{"compound": "gas-phase SiHCl3 activation by PtCl2(CO) through oxidative addition to yield PtH(SiCl3)Cl2(CO)", "method": "r²SCAN-D4//ωB97X-D3(BJ)", "remark": "the same calculation in ωB97M-V missed its lab check on transition metals' reaction enthalpies; a species has a lower, rearranged form", "reaction enthalpy ΔHr (298 K) [kJ/mol]": -118.7}
{"compound": "gas-phase insertion pathway from SiH2I2 + SiF2 to SiHF2SiHI2", "method": "ωB97M-V//ωB97X-D3(BJ)", "reaction enthalpy ΔHr (298 K) [kJ/mol]": -108.3, "Gibbs free energy change for the reaction at 100 °C and 1 bar [kJ/mol]": -46.9, "Gibbs free energy change for the reaction at 200 °C and 1 bar [kJ/mol]": -29.5, "Gibbs free energy change for the reaction at 300 °C and 1 bar [kJ/mol]": -12.2, "Gibbs free energy change for the reaction at 400 °C and 1 bar [kJ/mol]": 5.1}
{"compound": "gas-phase ligand-exchange reaction PtHF5 + BH3 → PtH2F4 + BH2F", "method": "PW6B95-D3(BJ)//ωB97X-D3(BJ)", "remark": "not checked against measurements; a species has a lower, rearranged form; strong spin-orbit coupling is left out", "reaction enthalpy ΔHr (298 K) [kJ/mol]": -605.2}
{"compound": "gas-phase reaction MoO(NH2)Cl3 + NH3 → MoO(NH2)2Cl2 + HCl", "method": "CCSD(T)//ωB97X-D3(BJ)", "remark": "the same calculation in ωB97M-V missed its lab check on transition metals' reaction enthalpies", "reaction enthalpy ΔHr (298 K) [kJ/mol]": 12.0}
{"compound": "the gas-phase protolysis WOF4 + PH3 → WO(PH2)F3 + HF", "method": "ωB97M-V//ωB97X-D3(BJ)", "remark": "this method missed its lab check on transition metals' reaction enthalpies", "reaction enthalpy ΔHr (298 K) [kJ/mol]": 104.7, "Gibbs free energy change for the reaction at 100 °C and 1 bar [kJ/mol]": 103.4, "Gibbs free energy change for the reaction at 200 °C and 1 bar [kJ/mol]": 102.6, "Gibbs free energy change for the reaction at 300 °C and 1 bar [kJ/mol]": 101.7, "Gibbs free energy change for the reaction at 400 °C and 1 bar [kJ/mol]": 100.6}
{"compound": "gas-phase reaction CoCl2 + HN(CH3)2 → Co(N(CH3)2)Cl + HCl", "method": "r²SCAN-D4//ωB97X-D3(BJ)", "remark": "the same calculation in ωB97M-V missed its lab check on transition metals' reaction enthalpies", "reaction enthalpy ΔHr (298 K) [kJ/mol]": 65.3}
{"compound": "gas-phase reaction Al(CH3)2F + HF → Al(CH3)F2 + CH4", "method": "ωB97M-V//ωB97X-D3(BJ)", "reaction enthalpy ΔHr (298 K) [kJ/mol]": -184.5, "Gibbs free energy change for the reaction at 100 °C and 1 bar [kJ/mol]": -178.0, "Gibbs free energy change for the reaction at 200 °C and 1 bar [kJ/mol]": -176.3, "Gibbs free energy change for the reaction at 300 °C and 1 bar [kJ/mol]": -174.4, "Gibbs free energy change for the reaction at 400 °C and 1 bar [kJ/mol]": -172.3}
{"compound": "the gas-phase oxidative addition Rh(hfac)(CO) + HI → RhH(hfac)I(CO)", "system": "hfac: hexafluoroacetylacetonate", "method": "PBE0-D3(BJ)//ωB97X-D3(BJ)", "remark": "the same calculation in ωB97M-V missed its lab check on transition metals' reaction enthalpies", "reaction enthalpy ΔHr (298 K) [kJ/mol]": -156.6}
{"compound": "gas-phase protolysis Ti(N(CH3)2)3Cp + CH3OH → Ti(N(CH3)2)2(CH3O)Cp + HN(CH3)2", "method": "r²SCAN-D4//ωB97X-D3(BJ)", "remark": "the same calculation in ωB97M-V missed its lab check on transition metals' reaction enthalpies", "reaction enthalpy ΔHr (298 K) [kJ/mol]": -71.5}
{"compound": "vapor-phase abstraction reaction of SiCl(CH3)3 with fluorine atoms producing SiCl(CH2)(CH3)2 and HF", "method": "PW6B95-D3(BJ)//ωB97X-D3(BJ)", "reaction enthalpy ΔHr (298 K) [kJ/mol]": -134.9}
{"compound": "the gas-phase silylation VCl4 + SiHCl3 → V(SiCl3)Cl3 + HCl", "method": "ωB97M-V//ωB97X-D3(BJ)", "remark": "not checked against measurements", "reaction enthalpy ΔHr (298 K) [kJ/mol]": 93.5, "Gibbs free energy change for the reaction at 100 °C and 1 bar [kJ/mol]": 98.3, "Gibbs free energy change for the reaction at 200 °C and 1 bar [kJ/mol]": 100.9, "Gibbs free energy change for the reaction at 300 °C and 1 bar [kJ/mol]": 103.6, "Gibbs free energy change for the reaction at 400 °C and 1 bar [kJ/mol]": 106.4}
{"compound": "gas-phase reaction MoCl2F4 + HCl → MoCl3F3 + HF", "method": "PBE0-D3(BJ)//ωB97X-D3(BJ)", "remark": "the same calculation in ωB97M-V missed its lab check on transition metals' reaction enthalpies", "reaction enthalpy ΔHr (298 K) [kJ/mol]": 14.8}